Formula, System, Theory, Remark, Result
amorphous SiCN:H with a hydrogen content of 39 at.% (simulation cell Si36N22C28H54), "reaction Si-C + H2S → Si-SH + H-C of one molecule with one Si-C bond, single typical site: bond length 1.9 Å, Si under attack with 1 N and 3 C neighbors, departing C with 1 H and 3 Si neighbors and angles to the bond of 104°, 110° and 121°", r2SCAN+rVV10, "barely checked against measurements; the glass is a bond-switching model; probably about 0.2 eV too low, to judge by coupled cluster on molecules", ΔE‡ (relative to the separated gas molecule and glass) 2.88 eV; ETS − E(lowest state of the molecule beside the bond) 1.97 eV
TiO2 with a rutile-type crystal structure, "(101) film at +3% biaxial strain, space group P1, the ideal rutile cell's axes, single domain at 0 K and fixed strain", GGA-PBEsol, the same calculation in r2SCAN+rVV10 missed its lab check; the field probably drives it into or near another form; undoped rutile TiO2 comes out much too soft, "out-of-plane dielectric constant between fields of ±1 MV/cm 420; induced polarization along the film normal at E = 1 MV/cm (stiffer bias polarity) 36.89 μC/cm2; ESD (1 MV/cm, field normal to film, stiffer sense) 20.40 J/cm³"
the gas-phase dissociative electron attachment e⁻ + C2F3 → CF2C + F⁻, parent molecule: trifluorovinyl radical, B2GP-PLYP-D3(BJ)//ωB97X-D3(BJ), not checked against measurements, thermodynamic threshold (T = 0 K) 1.14 eV
gaseous GeMe2(NH2), name: amidodimethylgermanium, ωB97M-V without VV10//ωB97X-D3(BJ), not checked against measurements, isotropic static electronic polarizability 10.9 Å3